DFT results

Within PBE, ordered Na2Mg0.5Zn0.5SiO4 (P1) is found to have a calculated band gap of 3.5 eV.